K2NiF4-type Sr2MnO4, [110] axis strained uniaxially by +1% by PET-OMat-S (machine-learned potential) => energy relative to the unstrained structure 0.719 meV per atom, axial stress under uniaxial loading (tensile positive) 1.681 GPa
Tl3VSe4 (space group I-43m), biaxially strained by -4.5% in the (001) plane by PET-MAD-S 1.6 (machine-learned potential) => energy relative to the unstrained structure 20.91 meV per atom, ⟨σ∥⟩ (tension positive) -2.607 GPa
BaSrHf2O6 (space group P4/mmm), +1.6% biaxial strain in the (110) plane, other dimensions held by GGA-PBEsol => energy relative to the unstrained structure 8.477 meV per atom, ⟨σ∥⟩ (tension positive) 6.139 GPa
In5P2As3 (space group Imm2), +1.5% biaxial strain in the (010) plane by DFT-LDA => energy relative to the unstrained structure 4.423 meV per atom, ⟨σ∥⟩ (tension positive) 1.758 GPa
Ta3VO10 (space group Amm2), sheared by +1.5% between the [001] and [100] axes by GGA-PBEsol => energy relative to the unstrained structure -0.339 meV per atom, σ_shear -0.185 GPa
TaW2 (space group Fmmm), (001)-plane biaxial strain: +1.5%, cell clamped out of plane by SevenNet-0 (machine-learned potential) => energy relative to the unstrained structure 12.84 meV per atom, ⟨σ∥⟩ (tension positive) 7.856 GPa
6H-zinc sulfide, biaxially strained by -0.8% in the (0001) plane by GGA-PBEsol => energy relative to the unstrained structure 1.372 meV per atom, ⟨σ∥⟩ (tension positive) -1.319 GPa
Cu2GaAlO4 (space group P-3m1), (10-10)-plane biaxial strain: +3.6%, cell clamped out of plane by GGA-PBEsol => energy relative to the unstrained structure 38.16 meV per atom, ⟨σ∥⟩ (tension positive) 14.88 GPa
fcc gold, biaxially strained by -2.25% in the (001) plane by GGA-PBEsol (remark: doubtful) => energy relative to the unstrained structure 4.050 meV per atom
β-sodium disulfide, biaxially strained by +2% in the (0001) plane by PBE+D3(BJ) => energy relative to the unstrained structure 3.541 meV per atom, ⟨σ∥⟩ (tension positive) 1.504 GPa
KSrZrNbO6 (space group P4/nmm), biaxially strained by +2.25% in the (001) plane by PET-MAD-S 1.6 (machine-learned potential) => energy relative to the unstrained structure 15.50 meV per atom, ⟨σ∥⟩ (tension positive) 7.811 GPa
cubic perovskite CsHgF3 (space group Pm-3m), +2.4% biaxial strain in the (001) plane by PET-OMat-S (machine-learned potential) => energy relative to the unstrained structure 5.750 meV per atom, ⟨σ∥⟩ (tension positive) 1.798 GPa
AuCuSn2 (space group P-3m1), [0001] axis strained uniaxially by +3% by GGA-PBEsol (remark: doubtful) => energy relative to the unstrained structure 7.268 meV per atom
MnFePtNi (space group Pmmm), [100] axis strained uniaxially by -1.5% by PET-OMat-S (machine-learned potential) => energy relative to the unstrained structure 0.952 meV per atom, axial stress under uniaxial loading (tensile positive) -1.600 GPa
InBi (space group Pmmn), -3% biaxial strain in the (001) plane by WC (remark: doubtful: it includes the strain energy of another functional's geometry) => energy relative to the unstrained structure 8.330 meV per atom
Bi3SbTe6 (space group R3m), biaxially strained by -2% in the (0001) plane by PBE+D3(BJ) => energy relative to the unstrained structure 5.591 meV per atom, ⟨σ∥⟩ (tension positive) -1.382 GPa
eta-AuSn4 (space group Ccce), biaxially strained by -2.25% in the (001) plane by PBE+D3(BJ) (remark: doubtful) => energy relative to the unstrained structure 8.576 meV per atom
ordered HgS0.5Se0.5 (space group P3m1), (0001)-plane biaxial strain: +2.4%, cell clamped out of plane by Stillinger-Weber (force field) => energy relative to the unstrained structure 12.58 meV per atom, ⟨σ∥⟩ (tension positive) 3.030 GPa
EuGe2-type CaSi2 (space group P-3m1), -2.25% biaxial strain in the (11-20) plane, other dimensions held by MACE-MPA-0 (machine-learned potential) => energy relative to the unstrained structure 10.33 meV per atom, ⟨σ∥⟩ (tension positive) -3.677 GPa
Na2MgZnAs2 (space group P-4m2), +1% biaxial strain in the (001) plane by GGA-PBEsol => energy relative to the unstrained structure 0.772 meV per atom, ⟨σ∥⟩ (tension positive) 0.819 GPa
InAl2P3 (space group Cmc21), biaxially strained by -0.75% in the (001) plane by GFN1-xTB (tight binding) => energy relative to the unstrained structure 1.158 meV per atom, ⟨σ∥⟩ (tension positive) -1.107 GPa
InGa2AlSe6 (space group R3), -3% strain along the [0001] axis, no transverse cell relaxation by optB88-vdW => energy relative to the unstrained structure 6.717 meV per atom, axial stress under uniaxial loading (tensile positive) -3.123 GPa
MgZn2O3 (space group P63mc), +3% biaxial strain in the (10-10) plane, other dimensions held by CHGNet 0.3.0 (machine-learned potential) => energy relative to the unstrained structure 16.43 meV per atom, ⟨σ∥⟩ (tension positive) 6.884 GPa
HfPt3Se8, two-dimensional structure, +2.4% in-plane biaxial strain by GGA-PBEsol => energy relative to the unstrained structure 9.810 meV per atom, average in-plane stress σ2D (+ tensile, − compressive) 1.756 N/m